Computed values

r2SCAN on HSE06 geometries gives a native O interstitial in InGaZnO4 (IGZO) (space group P2/m, #10) (Ga and Zn ordered in rows, charge -1, spin 1/2, about Cs symmetry, nucleus: In with 6 O at 2.12 to 2.24 Å, 5.96 Å from the atom with the most spin, mean of 2 alike) (remark: this charge is never the stable one; the state is in doubt) a NQCC of ¹¹⁵In of 175 MHz and an integrated spin magnetization in the atom's Voronoi volume of 0.001 electrons.
LAK ΔSCF on r2SCAN geometries gives an O atom (neighbours Ga at 1.84 Å (which has 5 O), Zn at 1.96 Å (4 O), In at 2.10 Å (5 O); 2.51 Å from the defect) at an O vacancy holding one H (charge -1; as H on metal; the missing O was bonded to 3 Ga; nearest metals In at 1.6 Å, Zn at 1.7 Å, In at 2.6 Å, Ga at 2.7 Å and Zn at 3.9 Å) in amorphous In-Ga-Zn oxide (In:Ga:Zn = 1:2:1) (remark: not checked against measurements; a learned potential made the glass; metals trap two of the electrons, and in HSE06 such forms are almost never as stable as charge +1; without the cell's charged background, about 0.2 eV higher per unit of positive charge) an O 1s core-level shift (CLS) from the mean O binding energy in the pristine film of -0.20 eV.
r2SCAN+rVV10//rev-vdW-DF2 predicts that BF2* dissociation to BF* + F* at the (0001) surface of ruthenium (remark: not checked against measurements) has a ΔE_rxn (species adsorbed separately) of 0.10 eV.
r2SCAN+rVV10 gives the 180° domain wall parallel to (11-20) in AlN (wurtzite, P6_3mc) (the armchair inversion boundary, at -1% biaxial strain across the polar axis) (remark: this method missed its lab check) a domain-wall expansion (wall-normal) of 4 pm.